Simulation summary

Calculations on MoSeTe (Pmmn) with SevenNet-0 (machine-learned potential) (remark: doubtful: it includes the strain energy of another functional's geometry) yield an energy difference ΔE with respect to the Pm ordered configuration of -10.89 meV atom⁻¹.

Calculations on MgZnO2 (Cm) (Cm order) with SevenNet-0 (machine-learned potential) yield an energy difference ΔE with respect to the Pm ordered configuration of -0.659 meV atom⁻¹.

With r2SCAN, we obtain for GaAlN2 (Pmc2_1) (remark: doubtful: it includes the strain energy of another functional's geometry) an energy difference ΔE with respect to the Pm ordered configuration of 2.815 meV atom⁻¹.

With HSE06, we obtain for Sn4SSe3 (P-1) (remark: doubtful: it includes the strain energy of another functional's geometry) an energy difference ΔE with respect to the Pm ordered configuration of 7.404 meV atom⁻¹.